{"compound": "tetragonal K2MgSnTe4 (potassium magnesium tin telluride)", "space_group": "I-42m", "method": "r2SCAN+rVV10", "c_V(298 K) [J/(g K)]": 0.264}
{"compound": "Ag4P2S7", "space_group": "C2/c", "method": "r²SCAN", "c_V(298 K) [J/(g K)]": 0.401}
{"compound": "monoclinic AgMgGaTe3 (silver magnesium gallium telluride)", "space_group": "Cm", "method": "r2SCAN+rVV10", "c_V(298 K) [J/(g K)]": 0.245}
{"compound": "orthorhombic CaTaO2N", "space_group": "Pmc2_1", "method": "r²SCAN", "c_V(298 K) [J/(g K)]": 0.365}
{"compound": "monoclinic Ag2PO3F", "space_group": "C2/c", "method": "r²SCAN", "c_V(298 K) [J/(g K)]": 0.420}
{"compound": "monoclinic CrNb2O6 (chromium niobium oxide)", "space_group": "C2/c", "method": "r2SCAN+U", "c_V(298 K) [J/(g K)]": 0.506}
{"compound": "CsNaTe", "space_group": "P4/nmm", "method": "r2SCAN+rVV10", "c_V(298 K) [J/(g K)]": 0.259}
{"compound": "FeSn2(BO3)2", "space_group": "C2/m", "method": "r2SCAN+U+rVV10", "c_V(298 K) [J/(g K)]": 0.458}
{"compound": "tetragonal BaCa4Cu2N4 (barium calcium copper nitride)", "space_group": "P4/ncc", "method": "r²SCAN", "c_V(298 K) [J/(g K)]": 0.487}
{"compound": "NaZn(CO3)(OH)", "space_group": "Pc", "method": "r²SCAN", "c_V(298 K) [J/(g K)]": 0.757}
{"compound": "Tl3PO4", "space_group": "P63", "method": "r²SCAN", "c_V(298 K) [J/(g K)]": 0.220}
{"compound": "monoclinic HfSe3 (hafnium selenide)", "space_group": "P2_1/m", "method": "r2SCAN+rVV10", "c_V(298 K) [J/(g K)]": 0.229}